When the (001) surface of KFeSe2 in C2/c (10.4 Å film) is calculated with LDA (remark: not the ground state), the average DOS within approximately ±0.2 eV of the Fermi level is 0.732 states/eV per atom, the spin polarization P close to the Fermi level is -37.47 % and the maximum local spin moment is 2.328 μB. When SnSi2HfO8 in #47 is calculated with PBE (remark: doubtful: it includes the strain energy of another functional's geometry), the formation enthalpy is -2.45 eV per atom. We ran PBE+D3 on the (110) face of stishovite (SiO2) in #136 (6.0 Å thick film) and found that its CBM depth below vacuum is 4.14 eV. When SiO2 (phase not stated) is measured, the electron affinity is 0.9 eV. When a MoWSi4(110) slab in #67 (5.9 Å thick film) is calculated with PBE, the work function Φ is 4.83 eV. When a sheet of 1T-HfS2 (number of layers: 4) is calculated with PBE+D3(BJ), the ionization potential (IP) is 6.31 eV. We ran PBE on a sheet of SnScSbTe4 (remark: doubtful) and found that its CBM depth below vacuum is 3.69 eV. We ran PBE on WGeSi in Cmcm (remark: doubtful: it includes the strain energy of another functional's geometry) and found that its formation enthalpy is -0.10 eV per atom. We ran PBE on SiGeS4O12 in P-1 and found that its volume is 13.2 Å³/atom. When the (010) surface of Ti2SiGe in C2/m (3.6 Å film) is calculated with LDA, the average DOS within approximately ±0.2 eV of the Fermi level is 1.602 states/eV per atom. When the neutral point defect V_As (site 2 of 5) in Ga3In2As5 in #8 (40-atom simulation cell, with respect to the elemental phases) is calculated with PBEsol, the defect formation enthalpy ΔH_f is 2.00 eV. When the point defect In_Ti in a sheet of TiS2 (sublattice concentration 1/12) is calculated with LDA, the work function Φ is 6.21 eV. When the neutral point defect Al_Ni in B2 AlNi (32-atom simulation cell, Ni-rich chemical potentials) is calculated with MACE-MPA-0 (machine-learned potential), the defect formation enthalpy ΔH_f is 3.24 eV. When an InAgTe2(11-20) slab in #166 (4.2 Å thick film) is calculated with r2SCAN, the CBM depth below vacuum is 3.52 eV. We ran MACE-MPA-0 (machine-learned potential) on the point defect Mg_Ag in chalcopyrite InAgS2 (sublattice concentration 1/8) and found that its ΔE_sub is -2.00 eV. We ran r2SCAN on a ZnCd3O4(010) slab in #12 (6.6 Å thick film) and found that its CBM depth below vacuum is 4.88 eV. We ran PBEsol on SnPtS in #198 and found that its unit-cell parameter a is 6.111 angstrom. When the neutral point defect V_S (site 1 of 2) in Ga8Te3Se3S2 in #6 (supercell size: 32 atoms) is calculated with HSE06@PBE, the theoretical largest gap near E_F is 1.052 eV and the theoretical HOMO-LUMO energy gap ΔE_HL is 1.052 eV. When a CdMg5O6(100) slab in #12 (4.6 Å thick film) is calculated with PBE, the mean distance to the closest neighbouring atom is 2.035 angstrom, the film thickness (nucleus to nucleus) is 3.343 angstrom and the minimum atomic pair distance r_min is 2.007 angstrom. We ran PBE on a Ga2InAs3(100) slab in #119 (10.4 Å thick film) and found that its theoretical lowest direct band-gap energy E_dir is 0.679 eV. We ran PBEsol on the neutral point defect V_Ni (10-fold site) in Ni17Th2 in #194 (38-atom simulation cell, Th-rich chemical potentials) and found that its defect formation enthalpy ΔH_f is 1.39 eV. We ran PET-OMat-S (machine-learned potential) on the neutral point defect V_Hf (site 2 of 2) in ZrHf3O8 in #115 (48-atom simulation cell, with respect to the elemental phases) and found that its defect formation enthalpy ΔH_f is 16.14 eV. We ran optB88-vdW on a WC-type NbN(11-20) slab (7.3 Å thick film) (remark: doubtful: it includes the strain energy of another functional's geometry) and found that its surface formation energy is 3.24 J/m². When the neutral point defect V_Se in a sheet of GeSSe (supercell size: 36 atoms) is calculated with PBE (remark: doubtful), the work function Φ is 5.00 eV. When a B3 AlSb(110) slab (8.7 Å thick film) is calculated with r2SCAN, the CBM depth below vacuum is 4.18 eV. Measurements on it find an electron affinity of 3.6 eV (single crystal, (110) face, 300 K).